r²SCAN predicts that the (110) surface of LiSr4Si4N8F [P4nc] (ending in half a plane of N over Si) has a surface energy of 1.47 J/m².
r²SCAN predicts that the (001) surface of MnN [Pmmn] (ending in Mn over N) has a surface energy of 1.16 J/m².
r²SCAN predicts that the Co<sub>2</sub>GaZn(112) surface [I4/mmm] (Co2GaZn termination above Co2GaZn) has a surface energy of 1.64 J/m².
r²SCAN predicts that the (01-15) surface of GdCuO2 [R-3m] (ending in half a plane of Cu over GdO2) has a surface energy of 1.08 J/m².
r2SCAN+U gives the O<sub>4</sub>ScW(010) surface [Cmmm] (O termination above ScWO<sub>2</sub>) a surface energy of 0.95 J/m².
r²SCAN gives the N<sub>3</sub>ScW(001) surface [P2<sub>1</sub>/m] (N termination above W) a surface energy of 0.50 J/m².
r2SCAN+U predicts that the Mn<sub>3</sub>O<sub>6</sub>W(11-20) surface [R-3] (half a plane of Mn termination above 2 O) has a surface energy of 0.96 J/m².
r²SCAN gives the (22-1) surface of YAg(CO3)2 [C2/c] (ending in O over O and 2 O) a surface energy of 0.51 J/m².